First-principles data

- Sn4S7Se (space group R3m): PET-OMat-S (machine-learned potential) single-crystal elastic constant C44 22.30 GPa, VRH Poisson's ratio 0.222, v_L (polycrystal) 4.035 km s⁻¹, polycrystalline transverse sound velocity 2.411 km s⁻¹, Debye temperature (elastic) 272.9 K
- CuHg2AlS4 (space group I-42m): MACE-MPA-0 (machine-learned potential) single-crystal elastic constant C44 30.80 GPa, VRH Poisson's ratio 0.333, v_L (polycrystal) 3.951 km s⁻¹, polycrystalline transverse sound velocity 1.977 km s⁻¹, Debye temperature (elastic) 233.0 K
- Y3Ir2CuAl3 (space group P-62m): MACE-MPA-0 (machine-learned potential) single-crystal elastic constant C44 61.81 GPa, VRH Poisson's ratio 0.312, v_L (polycrystal) 4.474 km s⁻¹, polycrystalline transverse sound velocity 2.336 km s⁻¹, Debye temperature (elastic) 290.6 K
- RbLiGeF6 (space group P312): PET-MAD-S 1.6 (machine-learned potential) single-crystal elastic constant C44 16.23 GPa, VRH Poisson's ratio 0.291, v_L (polycrystal) 3.928 km s⁻¹, polycrystalline transverse sound velocity 2.132 km s⁻¹, Debye temperature (elastic) 284.9 K
- ZrGeO4 (space group I41/a): PET-OMAD-S (machine-learned potential) single-crystal elastic constant C44 73.63 GPa, VRH Poisson's ratio 0.319, v_L (polycrystal) 7.452 km s⁻¹, polycrystalline transverse sound velocity 3.840 km s⁻¹, Debye temperature (elastic) 586.7 K
- CaAcGaO4 (space group I4mm): MACE-MPA-0 (machine-learned potential) single-crystal elastic constant C44 70.46 GPa, VRH Poisson's ratio 0.297, v_L (polycrystal) 5.546 km s⁻¹, polycrystalline transverse sound velocity 2.982 km s⁻¹, Debye temperature (elastic) 414.0 K
- Rb2CdGeSe4 (space group I-42m): PET-OMat-S (machine-learned potential) single-crystal elastic constant C44 5.27 GPa, VRH Poisson's ratio 0.298, v_L (polycrystal) 2.534 km s⁻¹, polycrystalline transverse sound velocity 1.360 km s⁻¹, Debye temperature (elastic) 143.2 K
- NaAgCdSiO4 (space group I-4): SevenNet-l3i5 (machine-learned potential) single-crystal elastic constant C44 22.01 GPa, VRH Poisson's ratio 0.374, v_L (polycrystal) 4.886 km s⁻¹, polycrystalline transverse sound velocity 2.192 km s⁻¹, Debye temperature (elastic) 302.5 K